DFT results

Compound; Space group; System; Theory; Remark; Result
amorphous oxide of In and Ga in the atomic ratio 1:1; -; "In atom (with a share of the trapped electrons; neighbours O at 2.05, 2.23, 2.31 and 2.41 Å; nearest metal In at 2.70 Å; 3.71 Å from the defect) at interstitial H (charge -1; as a hydroxyl; nearest metals Ga at 2.3 Å, Ga at 2.6 Å, In at 2.6 Å, In at 2.9 Å and Ga at 3.1 Å)"; LAK on r²SCAN geometries; "such values missed their lab check, which had only other elements; a learned potential made the glass; metals trap two of the electrons, and in HSE06 such forms are almost never as stable as charge +1; includes a lasting rearrangement of the glass"; "quadrupole coupling C_Q of ¹¹⁵In -458 MHz; field-gradient asymmetry η 0.40"
Mg1 O1; -; interstitial Fe atom, ground-state configuration along the migration path; hybrid DFT (HSE06); "a rival form or path lies close; not checked against measurements"; relaxation volume (charge 0) 27.6 Å³
the aqueous cleavage of the Ti-O bond of Ti(OH)2F-OTi(OH)3 (a cluster model of TiO2) by HCl; -; 3 further explicit waters, etchant at 1 mol/L, its parts already together, a path on which the metal first binds the new group; ωB97M-V/SMD//B3LYP-D4; "this method missed its lab check; a lower path may exist; the metal has fewer neighbors than in many solids, so may react far more easily than its film; the metal may hold too few waters; ωB97M-V's barriers on metals are below measured ones; forms with a further bridge, which can be much lower, were left out"; "Gibbs energy barrier at 25 °C (largest rise from the reactants or any minimum reached first) 41.9 kJ/mol; log10 of the Eyring rate per bond in s⁻¹ (25 °C, 1 mol/L of preassociated etchant) 5.4"
elementary step AlH(CH₃)₂* → Al(CH₃)₂* + H* on IrAl(110) (Al/Ir termination, CH₃ precoverage 7.8 nm⁻²); -; supercell area of 1.02 nm²; rev-vdW-DF2; "this method missed its lab check on clean surfaces' barriers; the surface itself rearranges; the layer rearranges into a higher form than its reference, and a lower one may exist; any barrier to entering the layer is left out"; energy of the transition state relative to the gas-phase reactant 0.32 eV
one Hf atom on a free-standing 1H-TaS₂ sheet with an O impurity on one S site of the upper surface; -; -; rev-vdW-DF2; the same calculation in r2SCAN+rVV10 missed its lab check; "binding energy (at its deepest site, against the free atom, positive if bound) 7.70 eV; energy relative to the free atom (at the transition state for passing through) -4.40 eV; energy relative to bulk Hf (at its deepest site) -1.22 eV; energy relative to bulk Hf (at the transition state for passing through) 2.08 eV; energy relative to an adatom on the pristine sheet (at its deepest site) -0.55 eV; energy relative to an adatom on the pristine sheet (at the transition state for passing through) 2.75 eV"
Mg-doped Σ3 (112)[11̄0] symmetric tilt grain boundary of fcc Rh; -; substitutional at Rh site, 5.65 solute atoms/nm²; LAK + Landauer transport; "the same calculation in r2SCAN missed its lab check on pure metals' clean boundaries; the solute changed the boundary's structure; may not be converged"; "specific resistance added to the clean boundary's 0.253 fΩ m²; specific resistance 0.600 fΩ m²; mean electron reflection probability 58.4 %; Landauer conductance per area 0.9719 ×10¹⁵ S/m²"
C1 W1; P6̄m2; vacancy-mediated vanadium diffusion, substitutional on the W site, paired with V_W; DFT (r2SCAN); "not checked against measurements; activation energies built on it missed their lab check"; "migration barrier (within the (001) plane) 3.69 eV; upper bound on the migration barrier (in all three dimensions) 4.21 eV; top of the highest hop in which the guest moves (above the lowest guest-vacancy pair) 2.75 eV"
a free-standing (0001) film of 6 cation layers cut from wurtzite (P63mc) ZnO; -; 2×2 cell, with 1 × (Cl⁻ added on the positive face and H⁺ added on the negative face) per 36 Å² cell; r²SCAN+rVV10; "not checked against measurements; unsure, as the film's gap is nearly or fully closed in r2SCAN+rVV10; sensitive to the arrangement of H"; vacuum level at the polarization's positive face minus that at its negative face -1.85 eV
the reaction Al(CH3CH(CH2)CH3)2F* → Al(CH3CH(CH2)CH3)2* + F* on Al-terminated D023-ZrAl3(110); -; -; rev-vdW-DF2; this method missed its lab check; "activation barrier from the adsorbed reactant 0.39 eV; energy of the transition state relative to the gas-phase reactant -1.38 eV"
amorphous In-Ga-Zn oxide (In:Ga:Zn = 2:3:1); -; "O atom (neighbours Ga at 1.80 Å (which has 4 O), In at 2.08 Å (5 O), In at 2.12 Å (6 O); 4.0 Å from the defect) at an O vacancy holding two H (charge 0; as two H on metals; the missing O was bonded to 1 In and 2 Ga; nearest metals In at 1.9 Å, Ga at 2.0 Å, Ga at 2.5 Å, Ga at 3.2 Å and Ga at 3.6 Å)"; HSE06 ΔSCF on r²SCAN geometries; "not checked against measurements; a learned potential made the glass; includes a lasting rearrangement of the glass"; core-level O 1s binding-energy shift (relative to its element's mean in the defect-free film) -0.02 eV
Si3 Ti5; P6₃/mcm; Mn₅Si₃-type phase, under pure shear stress on (011̄0) along [21̄1̄0]; DFT (r2SCAN); run without spin, though a magnetic state lies lower at the highest stress; "true shear stress (at 21% shear strain) 18.7 GPa; true shear stress (at 24.5% shear strain) 20.9 GPa; true shear stress (at 28% shear strain) 22.0 GPa; true shear stress (at 29.8% shear strain) 21.9 GPa"
InGaZnO₄ (amorphous, quench rate = 270 K/ps); -; "In atom (bonded to 6 O; 3.53 Å from the defect) (the lower in coupling of 2 such) at an O vacancy with one H 2.7 Å away (charge -1; as H on metal; the missing O was bonded to 1 In, 1 Ga and 1 Zn; the metals nearest to the vacant site are In at 1.3 Å, Ga at 1.6 Å, Zn at 2.7 Å, In at 3.1 Å and Ga at 3.4 Å)"; DFT (r2SCAN); "such values missed their lab check, which had only other elements; a learned potential made the glass; metals trap two of the electrons, and in HSE06 such forms are almost never as stable as charge +1"; "quadrupole coupling C_Q of ¹¹⁵In -227 MHz; field-gradient asymmetry η 0.59"
one Ca atom on a free-standing octahedral (1T) SnS₂ monolayer missing one S atom from the upper face and a nearest S atom from the lower face; -; initial adsorption site, periodic layer of 46 atoms per supercell; r²SCAN+rVV10; -; "highest filled level relative to the vacuum (on the atom's side) -4.91 eV; lowest empty level relative to the vacuum (on the atom's side) -3.92 eV"
H-terminated Si(100)-(2×1) (one H per dimer atom); -; "band of the skeletal bend at CH bonded to two C (mixed with the C-C stretch of CH bonded to two C; 2 modes per cell) at the reacting site after the step Si-H* + SiPh(OMe)3 → Si-SiPh(OMe)2* + MeOH, 1.2 nm² surface cell"; rev-vdW-DF2; "not checked against measurements; the product may have lower forms"; infrared intensity (per cell, field normal to the surface) 0.1 km/mol
NbOI₂-structured monolayer NbOBr₂; -; biaxial strain: -1%, starting geometry for relaxation: polar; r²SCAN+rVV10; not checked against measurements; "lattice constant along the metal-oxygen chain axis 3.830 Å; lattice constant along the halogen-bridged axis 6.929 Å; thickness between its outer atomic planes 4.22 Å; metal dimerization (long minus short metal-metal distance across the halogen bridges) 0.972 Å; in-plane 2D polarization 83 pC/m; effective charge of a metal atom over its polar displacement 10.2 e"
zincblende SiC; -; Cu on the Si site, 3C polytype, charge 0, spin 3/2, about Td symmetry, nucleus: Si with 4 C at 1.86 to 1.89 Å, 3.09 Å from the atom with the most spin, mean of 12 alike; r²SCAN on HSE06 geometries; -; net spin on the atom (in its Voronoi cell) 0.010 electrons